Computed values

We ran r²SCAN+rVV10 with HSE06 band edges on a S monovacancy in triclinic DyPSSe3 (No. 2) (growth conditions giving the lowest defect formation energy) (remark: further charges may be stable) and found that its E_f(q = +2, EF = E_VBM) is 0.81 eV, its E_f(q = +1, EF = E_VBM) is 0.51 eV and its E_f(q = 0, EF = E_VBM) is 1.25 eV.